Computed values

| Compound | Symmetry | Theory | Energy offset between the first and second valence bands [eV] |
|---|---|---|---|
| C16H10N2OS | P-1 | r²SCAN+rVV10 | 0.07 |
| C15H11NO2 | P21 | r²SCAN+rVV10 | 0.00 |
| CsYSeO3Cl2 | P21/c | r²SCAN+rVV10 | 0.00 |
| Al2KRbBr8 | R-3 | r²SCAN+rVV10 | 0.00 |
| Sr2ScAlO5 | Ima2 | r2SCAN | 0.06 |
| ThCs2I4Br2 | C2/m | r²SCAN+rVV10 | 0.12 |
| Ga4HCl6 | Pmn21 | r²SCAN+rVV10 | 0.00 |
| MgMoO4 (magnesium molybdate) | Cmcm | r2SCAN | 0.32 |
| Lu2TiO5 | C2/c | r2SCAN | 0.00 |
| BiSr4Te2Br | I4/mmm | r²SCAN+rVV10 | 0.00 |
| SrB4O7 (strontium tetraborate) | Pmn21 | r2SCAN | 0.00 |
| LiCs2Cl3 | Cmcm | r²SCAN+rVV10 | 0.00 |
| W2AlInO8 | P-3m1 | r²SCAN+U | 0.99 |
| C17H11N5O2 | P-1 | r²SCAN+rVV10 | 0.20 |
| BeNa2H4 | Pnma | r2SCAN | 0.00 |
| C22H4F10N4O2 | P-1 | r²SCAN+rVV10 | 0.46 |
| In2CdSe3S | P1 | r²SCAN+rVV10 | 0.00 |
| BiYLi2Te4 | P2/m | r²SCAN+rVV10 | 0.45 |
| La2NaRbBr8 | P2/m | r²SCAN+rVV10 | 0.00 |
| CuLaBaTe2Se | Cmcm | r²SCAN+rVV10 | 0.01 |
| AgCuK4Sb2 | C2/m | r²SCAN+rVV10 | 0.31 |
| Cu6BaGe2S8 | Pbcm | r2SCAN | 0.00 |
| ZrInAgSe3 | P21/m | r²SCAN+rVV10 | 0.42 |
| ordered Cs0.75K0.25Te | Immm | r²SCAN+rVV10 | 0.02 |